Computed values

Mg3P2O8 [Cmce] (+2% biaxial strain in the (001) plane, other dimensions held) was studied in HSE06, where its calculated band gap equals 6.77 eV.